r2SCAN+rVV10 predicts that InLiSi (space group P63mc, No. 186) (temperature: 300) has a maximum directional lattice thermal conductivity at 300 K from the Boltzmann transport equation with r2SCAN of 6.79 W m⁻¹ K⁻¹, an average lattice thermal conductivity κ_L at 300 K without isotope scattering (Boltzmann transport equation, r2SCAN) of 5.34 W m⁻¹ K⁻¹, a four-phonon contribution to the total scattering rate of heat-carrying phonons at 300 K (dispersion-corrected r2SCAN) of 13 %, a mean free path above which phonons carry half of the heat at 300 K (Boltzmann transport, r²SCAN) of 83.4 nm, a lattice thermal conductivity κ_a at 300 K from r2SCAN BTE calculations of 4.59 W m⁻¹ K⁻¹ and a κ_L along b at 300 K (r2SCAN, phonon BTE) of 4.59 W m⁻¹ K⁻¹.

As measured, MgGa2O4 (spinel, Fd-3m) has a thermal conductivity of 16.26 W/(m K) (single crystal, 298 K). r2SCAN gives ordered inverse spinel magnesium gallate (space group P4122, No. 91) (temperature: 300) a maximum directional lattice thermal conductivity at 300 K from the Boltzmann transport equation with r2SCAN of 29.65 W m⁻¹ K⁻¹, an average lattice thermal conductivity κ_L at 300 K without isotope scattering (Boltzmann transport equation, r2SCAN) of 28.45 W m⁻¹ K⁻¹, a Γ_4ph/Γ_total of heat-carrying phonons at 300 K (r2SCAN, BTE) of 2.4 %, a mean free path above which phonons carry half of the heat at 300 K (Boltzmann transport, r²SCAN) of 248.6 nm, a lattice thermal conductivity κ_a at 300 K from r2SCAN BTE calculations of 27.33 W m⁻¹ K⁻¹ and a κ_L along b at 300 K (r2SCAN, phonon BTE) of 27.33 W m⁻¹ K⁻¹.

r2SCAN gives MgThSbN (space group P4/nmm, No. 129) (temperature: 300) a maximum directional lattice thermal conductivity at 300 K from the Boltzmann transport equation with r2SCAN of 9.46 W m⁻¹ K⁻¹, an average lattice thermal conductivity κ_L at 300 K without isotope scattering (Boltzmann transport equation, r2SCAN) of 7.37 W m⁻¹ K⁻¹, a Γ_4ph/Γ_total of heat-carrying phonons at 300 K (r2SCAN, BTE) of 7.4 %, a mean free path above which phonons carry half of the heat at 300 K (Boltzmann transport, r²SCAN) of 26.8 nm, a lattice thermal conductivity κ_a at 300 K from r2SCAN BTE calculations of 9.46 W m⁻¹ K⁻¹ and a κ_L along b at 300 K (r2SCAN, phonon BTE) of 9.46 W m⁻¹ K⁻¹.

r2SCAN+rVV10 gives K4Sr28Sn11Bi28 (space group P-4) a maximum directional lattice thermal conductivity at 300 K from the Boltzmann transport equation with r2SCAN of 0.28 W m⁻¹ K⁻¹.